Ce2RbS4 in Pnma was studied in r2SCAN+rVV10, where its centre of gravity of the occupied S 3p states with respect to the Fermi energy equals -2.35 eV.

UCuRbS3 in Cmcm was studied in r²SCAN, where its centre of gravity of the occupied U 5f states with respect to the Fermi energy equals -1.11 eV, its number of electrons in occupied 3p states per S atom equals 4.7 and its centre of gravity of the occupied S 3p states with respect to the Fermi energy equals -3.67 eV.

Within r²SCAN, BiPt5Ni in P4/mmm is found to have a centre of gravity of the occupied Bi 6p states with respect to the Fermi energy of -4.06 eV.

NpRbS3 in Pm-3m was studied in r2SCAN+rVV10, where its centre of gravity of the occupied Rb 4p states with respect to the Fermi energy equals -10.36 eV and its centre of gravity of the occupied Np 5f states with respect to the Fermi energy equals -1.28 eV.

Within r²SCAN, Na3Ce2MnS6 in C2/m is found to have a centre of gravity of the occupied S 3p states with respect to the Fermi energy of -2.58 eV.

CsCl-type zirconium cobalt was studied in r²SCAN, where its centre of gravity of the occupied Zr 4d states with respect to the Fermi energy equals -2.42 eV and its centre of gravity of the occupied Co 3d states with respect to the Fermi energy equals -2.47 eV.

EuCeO2Br2 in P4mm was studied in r2SCAN+rVV10, where its centre of gravity of the occupied Ce 4f states with respect to the Fermi energy equals -1.53 eV.